Task: estimate the PBEsol result for ordered Al0.25In0.75P0.75As0.25 (space group Amm2).
Answer: mixing energy relative to In4P3As and Al4P3As in the Amm2 structure 19.74 meV/atom

Task: estimate the B3LYP result for ordered Al0.5In0.5P0.75As0.25 (space group Amm2) (remark: doubtful: it includes the strain energy of another functional's geometry).
Answer: mixing energy relative to In4P3As and Al4P3As in the Amm2 structure 14.26 meV/atom